DFT results

## HfO2(-111) (monoclinic, hydroxylated, terminal OH 2.3/nm², bridging OH 2.3/nm²), reaction O-H* + Ru(EtCp)2 → O-Ru(EtCp)* + EtCpH (Ru(EtCp)2 = bis(ethylcyclopentadienyl)ruthenium) at a full inhibitor layer of (dimethylamino)trimethylsilane (bound by SiMe3(NMe2) + H* → SiC3H9* + C2H7N; 3.1 per nm²), supercell area 1.31 nm², p_gas = 10 Pa
transition-state theory on HSE06-D3(BJ)//r²SCAN+rVV10 results
remark: not checked against measurements; crowded by its periodic images; from a constrained structure, not a true saddle; with estimated vibrations
log10 k_fwd (k_fwd in s⁻¹, adsorbed reactant) at 250 °C: -48.2